Computed values

[r2SCAN meta-GGA] AgGa2Zr [#123], pressure: 1.5 GPa: dilatation ΔV/V = -1.286 %
[r2SCAN meta-GGA] In2NP [#156], pressure: 1.5 GPa: dilatation ΔV/V = -1.620 %
[r2SCAN meta-GGA] GeSi3 [P-4m2], at 0.5 GPa: dilatation ΔV/V = -0.542 %
[r2SCAN meta-GGA] ordered Mg0.5Zn0.5O [#129], pressure: 4.5 GPa: dilatation ΔV/V = -2.327 %
[r2SCAN meta-GGA] GaLiS4Zn2 [#121], pressure: 15 GPa: dilatation ΔV/V = -15.34 %
[r2SCAN meta-GGA] BGaNP [#156], pressure: 6 GPa: dilatation ΔV/V = -3.219 %
[r2SCAN+D3(BJ)] 1T-HfS2 [#164], pressure: 6 GPa: dilatation ΔV/V = -10.85 %
[DFT (PBEsol)] 1T-PdSe2 [P-3m1], at 10 GPa: dilatation ΔV/V = -9.377 %
[r2SCAN meta-GGA] ordered Cd0.25Hg0.75Te [#160], pressure: 1 GPa: dilatation ΔV/V = -2.321 %
[r2SCAN meta-GGA] RbK2ReO4 [I-4], at 10 GPa: dilatation ΔV/V = -18.20 %
[r2SCAN meta-GGA] AlNbTiW [#99], pressure: 2.5 GPa: dilatation ΔV/V = -1.440 %
[HSE06 hybrid DFT] TeZn [#186], pressure: 1 GPa: dilatation ΔV/V = -1.995 %